Calculated properties

Ti4InGeC2 [P-6m2] | N12 | theoretical Eg: 0.00 eV
tetragonal Ti2RuAu [P4/mmm] | HSE06 hybrid DFT | theoretical Eg: 0.00 eV
tetragonal Zr4CN3 (110) [P4/mmm], 11.5 Å film | HSE06 hybrid DFT | theoretical Eg: 0.00 eV
tetragonal Ag2SiAs2 (110) [I-42d], 7.2 Å film | DFT-LDA | theoretical Eg: 0.86 eV
monoclinic Mg6SeS5 [Pm] | DSH | theoretical Eg: 5.00 eV
hexagonal CaYPt4Sn2 (11-20) [P-6m2], 4.5 Å film | HISS | theoretical Eg: 0.00 eV
NiGeO3 [R-3], (0001) surface, 18.2 Å film | HSE06 hybrid DFT | theoretical Eg: 4.26 eV
tetragonal BeCd3Te4 (100) [I-42m], 12.5 Å film | WC | theoretical Eg: 0.71 eV
tetragonal ordered In0.2Al0.8P0.2Sb0.8 (100) [I-4], 9.6 Å film | HSEsol | theoretical Eg: 0.88 eV
orthorhombic ScHfGe4 (010) [Amm2], 7.6 Å film | r²SCAN-L | theoretical Eg: 0.00 eV
rhombohedral ordered InP0.8As0.2 (11-20) [R-3m], 5.8 Å film | HISS | theoretical Eg: 0.00 eV
cubic SrAuBi (110) [F-43m], 5.0 Å film | BEEF-vdW (remark: doubtful: the gap is so narrow that the bands may be crossed or inverted) | theoretical Eg: 0.06 eV